DFT results

With transition-state theory on r2SCAN+rVV10, we obtain for the reaction CH3O3S* + H2 → MeSO3H + H* at a full inhibitor layer of methanesulfonic acid (bound by MeSO3H + OH* → CH3SO3* + H2O; 3.6 per nm²) on amorphous Al2O3 with 7.2 OH/nm² (1.11 nm² surface unit cell, gas-phase pressure of 10 Pa) (remark: this method missed its lab check on layers' densities and losses; one patch of a glass that a learned potential made; the reference surface relaxed to a lower form; the slab has a lower form) an Arrhenius activation energy for product desorption into the gas phase at 250 °C of 1.16 eV, a log10 A (s⁻¹) for desorption of the gaseous product at 250 °C of 17.9 and a lg(k_des/s⁻¹) for gaseous product desorption, T = 250 °C of 6.8.
With r2SCAN meta-GGA, we obtain for an In atom (bonded to 4 O; 2.98 Å from the defect) at an O vacancy (charge +2; the missing O was bonded to 1 In and 2 Ga; nearest metals Ga at 1.9 Å, Ga at 2.0 Å, In at 2.6 Å, In at 3.0 Å and Zn at 3.5 Å) in amorphous InGaZnO4 of low density (5.24 g/cm³) (remark: such values missed their lab check, which had only other elements; a learned potential made the glass) a C_Q (e²qQ/h) of ¹¹⁵In of -160 MHz and an asymmetry parameter of the nuclear quadrupole interaction of 0.77.